DFT results

According to r²SCAN, ScCo4Sn6 (space group I-42m) has a Curie point T_c of 51 K, a T_MF of 65 K, a Curie-Weiss temperature θ_CW of 65 K and an energy span of the magnon dispersion of 125 meV.

At the r2SCAN+rVV10 level, orthorhombic BiSb2Sc3 (space group #71) shows an electron occupation of the 5s subshell per antimony atom of 1.6, a band center ε_5s − E_F of occupied Sb states of -9.44 eV, an electron occupation of the 5p subshell per antimony atom of 4.0 and a band center ε_5p − E_F of occupied Sb states of -2.59 eV.

According to r²SCAN, tetragonal Cu4Pd5W (space group #123) has a mean net atomic charge of W from Bader analysis of 0.78 e, a mean net atomic charge of Pd from Bader analysis of -0.34 e and a mean net atomic charge of Cu from Bader analysis of 0.23 e.

At the r2SCAN+rVV10 level, monoclinic AsInK (space group #12) shows a computed electronic band gap of 0.68 eV.